Calculated properties

Q: What does r2SCAN+rVV10 give for Y3N2F2 [R-3m]?
A: The heat of formation is -2.88 eV atom⁻¹.

Task: estimate the r²SCAN result for Co2OsGe4Te2 [Pbca].
Answer: calculated density 8.59 g/cm³ and E_coh per atom 4.22 eV atom⁻¹